ωB97M-V//r2SCAN+rVV10 gives the reaction N-H* + Hf(NMe2)4 → N-Hf(NMe2)3* + HNMe2 (first ligand exchange) on β-Si3N4(10-10) terminated with 4.5 NH2 and 4.5 NH groups per nm² (A = 1.32 nm² per surface cell) (remark: not checked against measurements) a precursor-state adsorption energy before reaction (negative = bound) of -1.29 eV, an overall reaction energy, from separated reactants to separated products of -0.92 eV, a reaction energy from separated reactants to separated products, best site found of -1.22 eV, an E_rxn with the gaseous product still adsorbed, relative to the separated reactants of -1.73 eV and a product desorption energy of 0.80 eV.
TASK on r2SCAN geometries gives 3C-SiC (space group F-43m) doped with 3.0×10²¹ cm⁻³ Ge occupying 6.25% of the C sites (periodically repeated neutral dopants, lattice constants fixed at the undoped r2SCAN values, no SOC) (remark: not checked against measurements; the conduction band edge is ill-defined) a ΔE of the lowest split CBM level (doped minus undoped) of -0.494 eV, a fraction of conduction-band-edge spectral weight in the lowest of the split levels of 31 %, a conduction band edge shift ΔEc on doping (second-lowest split level) of 0.139 eV and a spectral weight of the second-lowest level of the split conduction band edge of 65 %.
RPBE//rev-vdW-DF2 gives acac/Cu(111) (0.9 nm² cell, acac: acetylacetonate) (remark: not checked against measurements) a ΔEf per adsorbate at θ = 1.1 nm⁻² (ref. CH4(g), H2O(g), H2(g)) of 7.05 eV, a ΔEf per adsorbate at θ = 2.2 nm⁻² (ref. CH4(g), H2O(g), H2(g)) of 7.11 eV, a ΔEf per adsorbate at θ = 3.3 nm⁻² (ref. CH4(g), H2O(g), H2(g)) of 7.36 eV, a ΔEf per adsorbate at θ = 4.4 nm⁻² (ref. CH4(g), H2O(g), H2(g)) of 7.82 eV and a ΔEf per adsorbate at θ = 5.5 nm⁻² (ref. CH4(g), H2O(g), H2(g)) of 8.42 eV.
r2SCAN predicts that an In atom (bonded to 6 O; 3.87 Å from the defect) at an O vacancy holding one H (charge +1; as H on metal; the missing O was bonded to 1 In and 3 Zn; nearest metals Zn at 1.6 Å, Zn at 2.3 Å, In at 2.3 Å, Zn at 2.9 Å and Zn at 3.6 Å) in amorphous In-Zn-O with In:Zn = 1:2 (remark: not checked against measurements; a learned potential made the glass; includes a lasting rearrangement of the glass; without the cell's charged background, about 0.2 eV higher per unit of positive charge; with the core hole its sign may differ) has an In 1s binding energy shift in the initial-state approximation, relative to the In mean in the pristine film of -0.09 eV and an In 1s binding energy shift without final-state effects, relative to the same atom in the absence of the defect of -0.09 eV.
transition-state theory with Eckart tunneling on PW6B95-D3(BJ)//ωB97X-D3(BJ) predicts that the gas-phase reaction WF6 + cyclo[OSiH2OSiH2OSiH2] → W(OSiH2OSiH2OSiH2F)F5 (second reactant: a molecular model of a siloxane ring of three Si; surface modeled: silica) (remark: not checked against measurements; part of the path wasn't followed, so the barrier may be higher) has a base-10 logarithm of the limiting high-pressure rate constant k∞ in cm³ molecule⁻¹ s⁻¹ at 100 °C of -24.2, a base-10 logarithm of the limiting high-pressure rate constant k∞ in cm³ molecule⁻¹ s⁻¹ at 200 °C of -22.1, a base-10 logarithm of the limiting high-pressure rate constant k∞ in cm³ molecule⁻¹ s⁻¹ at 300 °C of -20.8 and a base-10 logarithm of the limiting high-pressure rate constant k∞ in cm³ molecule⁻¹ s⁻¹ at 400 °C of -19.8.
HSE06 gives vanadium (V, which isn't a vacancy) on Hf's site in monoclinic HfO2 [P21/c] (in its lowest form at each charge) (remark: the supercell may bias an open shell's anisotropy; not checked against measurements) a lowest eigenvalue of the elastic dipole tensor in charge state 0 (positive for lattice expansion) of -11.3 eV, an intermediate eigenvalue of the elastic dipole tensor in charge state 0 (positive for lattice expansion) of -7.8 eV and a maximum eigenvalue of the elastic dipole tensor Pij for q = 0 (positive = expansive) of -5.5 eV.
ωB97M-V/SMD//B3LYP-D4 predicts that the third transition state in the aqueous cleavage of the Si-Si bond of Si(OH)3-SiH3 (a cluster model of silicon) by NH2O⁻ (3 further explicit waters, etchant at 1 mol/L, associative path; at this point: H transfer) has an IAO atomic charge at the Si centre of 1.92 e and a leaving-silicon IAO charge of -0.09 e.
ωB97M-V//ωB97X-D3(BJ) predicts that the gas-phase ion-pair formation e⁻ + MoO2Cl2(py) → MoOCl2(py)⁺ + O⁻ + e⁻ (py: pyridine) (remark: not checked against measurements) has a 0 K thermochemical limit for the reaction of 10.88 eV.
r2SCAN gives an O atom (bonded to 1 In and 3 Zn; 2.66 Å from the defect) at an O vacancy holding two H (charge +2; as one H on metal and a hydroxyl; the missing O was bonded to 1 Ga and 3 Zn; nearest metals Zn at 1.8 Å, Zn at 1.9 Å, Zn at 2.7 Å, Ga at 3.1 Å and In at 3.4 Å) in amorphous InGaZnO4 (a-InGaZnO4) (remark: not checked against measurements; a learned potential made the glass; without the cell's charged background, about 0.2 eV higher per unit of positive charge; with the core hole its sign may differ) an O 1s binding energy shift in the initial-state approximation, relative to the O mean in the pristine film of 0.43 eV and an O 1s binding energy shift without final-state effects, relative to the same atom in the absence of the defect of 0.35 eV.
HSE06 gives Cr_W in free-standing monolayer 2H-WS2 (remark: such sites, shapes and spins missed their lab check) a Cr–S bond length to the nearest neighbor (q = +1) of 2.32 Å, a q_Bader(Cr), charge state +1 of 1.22 e, a Cr–S bond length to the nearest neighbor (q = 0) of 2.34 Å, a q_Bader(Cr), charge state 0 of 1.21 e, a Cr–S bond length to the nearest neighbor (q = -1) of 2.31 Å and a q_Bader(Cr), charge state -1 of 1.24 e.
optB86b-vdW gives a 5-layer stack of MoS2 in AbA BcB CaC AcA CaC stacking (atomic planes listed from the bottom, A/B/C for anions and a/b/c for cations) (remark: not checked against measurements) an interplanar spacing across the van der Waals gap between layers 1 and 2 from the bottom of 3.038 Å, an interplanar spacing across the van der Waals gap between layers 2 and 3 from the bottom of 3.037 Å, an interplanar spacing across the van der Waals gap between layers 3 and 4 from the bottom of 3.059 Å and an interplanar spacing across the van der Waals gap between layers 4 and 5 from the bottom of 3.060 Å.
scalar-relativistic LDA predicts that the isolated neutral Be–Cd diatomic system (lowest electronic state found, classical scattering, repulsive part of the potential, vs. center-of-mass energy) (remark: not checked against measurements) has a diffusion cross-section Q⁽¹⁾ at E = 100 eV of 2.35 Å², a diffusion cross-section Q⁽¹⁾ at E = 300 eV of 1.29 Å², a diffusion cross-section Q⁽¹⁾ at E = 1000 eV of 0.564 Å² and a diffusion cross-section Q⁽¹⁾ at E = 3000 eV of 0.237 Å².